Computed values

When BeO in P6₃mc (wurtzite, (10-10)[-12-10] shear, all other stress components relaxed) is calculated with GGA-PBEsol (remark: the same calculation in r2SCAN missed its lab check), the ideal shear strength (ISS) taken as the first peak in true stress is 26.7 GPa. We ran r²SCAN on Mg on Al's site next to interstitial H in alpha-Al2O3 in R-3c (net spin 0 μB at charge 0 and 1 μB at charge -1, in a metastable form at charge 0) (remark: one charge is never the lowest (negative U); other motions may carry the capture; one vibration describes it poorly; from an extrapolated curve; such barriers missed their lab check, and real ones can be far lower) and found that its Marcus barrier for hole capture in charge state -1 is 0.11 eV.